Calculated properties

Within rev-vdW-DF2, Ru(CO)4 adsorbed on Ru/Si-terminated CsCl-type RuSi(110) precovered with 16.5 Ru per nm² (0.97 nm² surface supercell) (remark: the program warned about an electronic state; an adsorbed state may be short-lived; it may split as it lands) is found to have a shortest bond between an Ru atom of the adsorbate and an Ru atom of the surface of 2.77 Å, a shortest C–Ru bond length between adsorbate and surface of 1.92 Å, a shortest O–Ru bond length between adsorbate and surface of 2.02 Å, a length of the longest Ru-C bond within the adsorbed species of 2.48 Å, a length of the longest C-O bond within the adsorbed species of 1.28 Å and a Ru–O bond length in the adsorbate of 2.29 Å.
RuHF4 on Al/Ru-terminated RuAl(110) was studied in rev-vdW-DF2, where its shortest bond between an Ru atom of the adsorbate and an Ru atom of the surface equals 2.46 Å, its shortest Ru–Al bond length between adsorbate and surface equals 2.81 Å, its shortest F–Al bond length between adsorbate and surface equals 1.83 Å, its shortest F–Ru bond length between adsorbate and surface equals 2.13 Å, its shortest H–Ru bond length between adsorbate and surface equals 1.82 Å and its length of the longest Ru-F bond within the adsorbed species equals 2.08 Å.
Ru(EtCp)2 adsorbed on Ru(10-15) precovered with 5.9 NH per nm² (1.69 nm² surface supercell) was studied in rev-vdW-DF2 (remark: the layer rearranges into a higher form than its reference, and a lower one may exist; an adsorbate's ring lies on the surface, and has nearly left its metal; an adsorbed state may be short-lived; the search may have missed a lower arrangement of the layer), where its shortest bond between an Ru atom of the adsorbate and an Ru atom of the surface equals 2.56 Å, its shortest C–Ru bond length between adsorbate and surface equals 2.11 Å, its longest carbon-carbon bond length in the adsorbate equals 1.54 Å, its length of the longest Ru-C bond within the adsorbed species equals 2.33 Å, its Ru–H bond length in the adsorbate equals 1.83 Å and its C–H bond length in the adsorbate equals 1.16 Å.